At the PET-MAD-S 1.6 (machine-learned potential) level, Al6PSb5 (space group P3m1, #156) shows a bulk modulus of 55 GPa.

According to PET-MAD-S 1.6 (machine-learned potential), InIr2W (space group P4/mmm, #123) has a volume of 16.0 Å³ per atom.

According to PET-MAD-S 1.6+D3(BJ) (machine-learned potential), AtF3 (space group Cmcm, #63) (remark: doubtful: it relaxed to a cell whose proportions differ from the given one's by over 8%; without LO-TO splitting) has a top optical phonon of 534 cm⁻¹.

At the PBEsol level, fergusonite LuNbO4 (space group C2/c) (+0.8% uniaxial strain along [100]) shows a volume of 11.7 Å³ per atom.

At the HSE06 level, ordered MgTe0.25Se0.75 (space group Pm-3m, #221) ((111) biaxial strain, ε = -2%) shows a lattice constant a of 5.545 Å, a density of 4.500 g/cm³, a mean distance to the nearest neighbour of 2.773 Å, a shortest distance from Mg to its first shell of neighbours of 2.773 Å, a longest distance from Mg to its first shell of neighbours of 2.773 Å and a strain normal to the (111) plane of 1.168 %.

At the PBEsol level, RhRu (space group P-6m2, #187) shows an energy of formation of 0.03 eV per atom.

At the HSE06 level, SrGeCl6 (space group Fm-3m, #225) (remark: doubtful) shows a hole mass (harmonic mean over directions) of 2.184 m_e.

According to HSE06, Cd3MnSe4 (space group P-42m, #111) has a computed band gap of 1.85 eV.

According to PET-OMat-S (machine-learned potential), AlNb2SiGe (space group Imm2, #44) has a shear modulus (Hill average) of 83.08 GPa, a Young's modulus (Hill average) of 209.7 GPa, a Poisson's ratio (Hill average) of 0.262, a longitudinal speed of sound in a polycrystal of 6.340 km/s, a transverse speed of sound in a polycrystal of 3.601 km/s and an elastic Debye temperature of 470.6 K.

At the r²SCAN level, TiAuZnAl (space group Pmmm) (remark: without LO-TO splitting) shows a top optical phonon of 337 cm⁻¹.

At the r²SCAN level, AuZr4Ge (space group I422, #97) shows a density of states within about 0.2 eV of the Fermi level of 1.107 states/eV per atom, a Drude plasma energy (mean over directions) of 2.958 eV, a Drude plasma energy (in the basal plane) of 2.717 eV, a Drude plasma energy (along c) of 3.390 eV, a resistivity times mean free path, ρλ (mean over directions) of 14.16 10⁻¹⁶ Ω m² and a resistivity times mean free path, ρλ (in the basal plane) of 15.49 10⁻¹⁶ Ω m².

At the HISS level, MoTi3Si2 (space group P-3m1, #164) shows a computed band gap of 0.00 eV.

According to PBEsol, Cd4PbSeTe4 (space group R3m, #160) has an energy of formation of -0.34 eV per atom.

According to optPBE-vdW, RbMg4PAs2 (space group P4/mmm) has a lowest optical phonon at the zone centre (negative if imaginary) of 46.87 cm⁻¹.

According to MS-B86bl, CdCa4Ba (space group P4/mmm, #123) has an energy of formation of -0.10 eV per atom.

At the HSE06 level, AlSc2Na3Sb3H3 (space group R3, #146) (remark: doubtful) shows a mean electron mass of 1.15 electron masses.

According to r²SCAN, IrFe3Sc2 (space group R-3m, #166) (remark: doubtful) has an elastic constant C44 of 83.34 GPa, a Poisson's ratio (Hill average) of 0.268, a longitudinal speed of sound in a polycrystal of 5.524 km/s, a transverse speed of sound in a polycrystal of 3.110 km/s and an elastic Debye temperature of 415.3 K.

According to r²SCAN, Sc3CaBa4Sb4 (space group I-42m, #121) has an energy of formation of -0.93 eV per atom.

At the PBEsol level, NaLuSSe (space group R-3m, #166) shows an elastic Debye temperature of 167.8 K.

At the PBEsol level, Ga2Mg6Ca3Sr (space group R3m, #160) shows a longitudinal speed of sound in a polycrystal of 4.848 km/s, a transverse speed of sound in a polycrystal of 2.836 km/s and an elastic Debye temperature of 316.7 K.

According to PBEsol, ZnCu2V (space group P4/mmm, #123) (remark: without LO-TO splitting) has a top optical phonon of 261 cm⁻¹.

At the PBEsol level, YCaSbS (space group R3m, #160) shows an energy of formation of -1.60 eV per atom.

According to HSE06, RbBrF (space group I4/mmm) (on the lattice of RbIF) has a mean distance to the nearest neighbour of 2.642 Å and a mean distance from the Br site to its 2 nearest neighbours of 2.517 Å.

According to r²SCAN, Al2GaP2N (space group Imm2, #44) has a hole mass (harmonic mean over directions) of 0.353 m_e, a shear modulus (Hill average) of 63.30 GPa, a Young's modulus (Hill average) of 159.8 GPa, a Poisson's ratio (Hill average) of 0.262 and a Vickers hardness (empirical estimate) of 9.558 GPa.